Simulation summary

formula & space group & system & theory & formation energy E$_{f}$ [eV] \\
\hline
Cd$_{4}$SnGeO$_{8}$ & No. 12 & neutral O-site vacancy (VO) (next to 1 Ge), 28-site supercell, all Δμ = 0 relative to the elemental phases & DFT-PBEsol & 2.84 \\